{"formula": "tetragonal copper beryllium gallium telluride CuBe2GaTe4", "sg": "I-42m, #121", "case": "absolute temperature 300 K", "xc": "r2SCAN+rVV10", "frequency below which heat is carried in 100 nm grains (50%) [cm-1]": 65, "frequency below which heat is carried in 100 nm grains (90%) [cm-1]": 120}
{"formula": "triclinic tin vanadium oxide SnV3O8", "sg": "P1, #1", "case": "absolute temperature 300 K", "xc": "r2SCAN+U", "frequency below which heat is carried in 100 nm grains (50%) [cm-1]": 104, "frequency below which heat is carried in 100 nm grains (90%) [cm-1]": 285}
{"formula": "orthorhombic HoAsSe", "sg": "Pnma, #62", "case": "absolute temperature 300 K", "xc": "r2SCAN", "frequency below which heat is carried in 100 nm grains (50%) [cm-1]": 88, "frequency below which heat is carried in 100 nm grains (90%) [cm-1]": 153}
{"formula": "AgIn5S8", "sg": "P-42m", "case": "at 600 K", "xc": "r2SCAN+rVV10", "frequency below which heat is carried in 100 nm grains (50%) [cm-1]": 49, "frequency below which heat is carried in 100 nm grains (90%) [cm-1]": 96}
{"formula": "Sr2Ca3As4", "sg": "P21/c", "case": "at 600 K", "xc": "r2SCAN+rVV10", "frequency below which heat is carried in 100 nm grains (50%) [cm-1]": 46, "frequency below which heat is carried in 100 nm grains (90%) [cm-1]": 129}
{"formula": "ZnSnAsP", "sg": "Cc", "case": "at 300 K", "xc": "r2SCAN", "frequency below which heat is carried in 100 nm grains (50%) [cm-1]": 62, "frequency below which heat is carried in 100 nm grains (90%) [cm-1]": 122}
{"formula": "wurtzite-derived Mg2SbN3", "sg": "Cmc21", "case": "at 600 K", "xc": "r2SCAN", "frequency below which heat is carried in 100 nm grains (50%) [cm-1]": 104, "frequency below which heat is carried in 100 nm grains (90%) [cm-1]": 277}
{"formula": "cubic Ba2ErSbO6", "sg": "Fm-3m, #225", "case": "absolute temperature 300 K", "xc": "r2SCAN", "frequency below which heat is carried in 100 nm grains (50%) [cm-1]": 119, "frequency below which heat is carried in 100 nm grains (90%) [cm-1]": 217}
{"formula": "rhombohedral yttrium scandium sulfide Y3ScS6", "sg": "R-3, #148", "case": "absolute temperature 600 K", "xc": "r2SCAN", "frequency below which heat is carried in 100 nm grains (50%) [cm-1]": 52, "frequency below which heat is carried in 100 nm grains (90%) [cm-1]": 136}
{"formula": "monoclinic calcium hafnium sulfide Ca2Hf3S8", "sg": "C2/m, #12", "case": "absolute temperature 300 K", "xc": "r2SCAN", "frequency below which heat is carried in 100 nm grains (50%) [cm-1]": 46, "frequency below which heat is carried in 100 nm grains (90%) [cm-1]": 124}
{"formula": "monoclinic Sr(H2PO2)2", "sg": "C2/c, #15", "case": "absolute temperature 300 K", "xc": "r2SCAN+rVV10", "frequency below which heat is carried in 100 nm grains (50%) [cm-1]": 60, "frequency below which heat is carried in 100 nm grains (90%) [cm-1]": 146}
{"formula": "monoclinic RuAsTe", "sg": "P2_1/c, #14", "case": "absolute temperature 600 K", "xc": "r2SCAN", "frequency below which heat is carried in 100 nm grains (50%) [cm-1]": 88, "frequency below which heat is carried in 100 nm grains (90%) [cm-1]": 175}
{"formula": "monoclinic cadmium aluminum oxide CdAl4O7", "sg": "C2/c, #15", "case": "absolute temperature 600 K", "xc": "r2SCAN", "frequency below which heat is carried in 100 nm grains (50%) [cm-1]": 100, "frequency below which heat is carried in 100 nm grains (90%) [cm-1]": 480}
{"formula": "MgMnN2", "sg": "R-3m", "case": "at 600 K", "xc": "r2SCAN", "frequency below which heat is carried in 100 nm grains (50%) [cm-1]": 205, "frequency below which heat is carried in 100 nm grains (90%) [cm-1]": 429}
{"formula": "orthorhombic strontium yttrium oxide SrY2O4", "sg": "Cmcm, #63", "case": "absolute temperature 600 K", "xc": "r2SCAN", "frequency below which heat is carried in 100 nm grains (50%) [cm-1]": 101, "frequency below which heat is carried in 100 nm grains (90%) [cm-1]": 235}
{"formula": "monoclinic Sr2(SeO4)F2", "sg": "C2/c, #15", "case": "absolute temperature 600 K", "xc": "r2SCAN", "frequency below which heat is carried in 100 nm grains (50%) [cm-1]": 63, "frequency below which heat is carried in 100 nm grains (90%) [cm-1]": 345}